DFT results

transition-state theory on r2SCAN+rVV10 gives the reaction F* + MoO2Cl2 → MoO2FCl2* (bound by one of its O in the place of that F) on amorphous HfO2 surface with 6.7 F atoms per nm² (surface cell area 1.19 nm², p = 10 Pa) (remark: this method missed its lab check on sticking probabilities; a lower path may exist; includes a rearrangement of the surface; one patch of a glass that a learned potential made; the product can fall back, so it assumes a further step that takes 1 s; the slab has a lower form; with estimated vibrations) a log10(r_net / s⁻¹) per site at 150 °C, competing reactions neglected of -5.1, a log10(r_net / s⁻¹) per site at 250 °C, competing reactions neglected of -4.5, a log10(r_net / s⁻¹) per site at 350 °C, competing reactions neglected of -5.8 and a log10(r_net / s⁻¹) per site at 450 °C, competing reactions neglected of -6.8. r2SCAN+rVV10 gives the reaction C2F3O2* → C2F3O* + O* at a full inhibitor layer of CF3COOH (bound by CF3COOH → C2O2F3* + ½ H2; 5.6 per nm²) on bare TiN(100) (1.78 nm² cell) (remark: this method missed its lab check on layers' densities and losses; the products may lie far above their lowest places) an energy change of reaction, with the products still adsorbed of 2.43 eV.